Task: estimate the r2SCAN+rVV10 result for PtBaRaRb (P3m1, trigonal).
Answer: volume 55.0 Å³/atom

Task: estimate the r2SCAN+rVV10 result for a (100) slab of SnZrS3 (Pnma, orthorhombic).
Answer: surface energy 0.33 J/m2

Q: What does B3LYP-D3(BJ) energies with OrbMol vibrations in transition-state theory and a hole-coating simulation give for SiH3(NR₂) with R = CC(F)(F)F at 200 °C?
A: The log10 of the slower surface's coated share is -0.86.

Q: What does r2SCAN+rVV10 give for a (11-22) slab of BaLiAs (P-6m2, hexagonal)?
A: The surface energy is 0.74 J/m2.

Q: What does HSE give for Be3ZnTe4 (P3m1, trigonal)?
A: The calculated least direct gap is 3.01 eV.

Q: What does r2SCAN+rVV10 give for a (111) slab of CuReHf2 (Fm-3m, cubic) (another cut)?
A: The surface energy is 2.44 J/m2.

Q: What does VASP (PBEsol with hybrid band edges) give for 4H-SiC, doped with 10^18.8 cm⁻³ Al, grown at 1350 °C with anion share 0.5 and 10^−1 bar of hydrogen (remark: hydrogen from H2 or its compound with the anion, whichever gives it the lower chemical potential)?
A: The log10 of the holes per cm³ is 16.40, the acceptor level is 0.354 eV, the log10 of the solubility per cm³ is 18.77 and the supersaturation is 0.0152 eV.

Task: estimate the r²SCAN result for Pd6P (I4/mmm, tetragonal).
Answer: density 10.63 g/cm³, energy above competing phases 10 meV/atom, cohesive energy 4.32 eV/atom and states at Fermi level 0.43 per eV per atom

Q: What does r2SCAN+rVV10 give for a (001) slab of B4O5Cl2 (C2, monoclinic)?
A: The semilocal ionisation energy is 7.98 eV and the semilocal electron affinity is 1.91 eV.

Q: What does r²SCAN give for PtY2Lu (Pna2_1, orthorhombic)?
A: The largest atomic moment is 0.05 μB, the magnetisation is 0.05 T, the size of the spin polarisation at Fermi level is 10 % and the lead of parallel spins over the best other order is 6 meV per magnetic atom.

Q: What does r²SCAN give for ZnYAsO (R-3m, rhombohedral)?
A: The volume is 17.4 Å³/atom.

Task: estimate the r2SCAN+rVV10 result for Cd3SiO5 (cadmium oxyorthosilicate) (P4/nmm, tetragonal).
Answer: volume 12.8 Å³/atom

Q: What does r²SCAN give for Cu2NbP2 (P-3m1, trigonal)?
A: The density is 6.43 g/cm³, the energy above competing phases is 129 meV/atom, the cohesive energy is 4.59 eV/atom and the states at Fermi level is 0.28 per eV per atom.

Task: estimate the r²SCAN result for Sn3Cd2Hf5B6 (P3m1, trigonal).
Answer: density 10.13 g/cm³, energy above competing phases 48 meV/atom, cohesive energy 5.71 eV/atom and states at Fermi level 0.21 per eV per atom

Q: What does r²SCAN give for CdNi6Sb (P4/mmm, tetragonal)?
A: The density is 9.70 g/cm³, the cohesive energy is 3.93 eV/atom and the states at Fermi level is 0.464 per eV per atom.

Task: estimate the r2SCAN+rVV10 result for RhBiS (P2_13, cubic).
Answer: volume 19.4 Å³/atom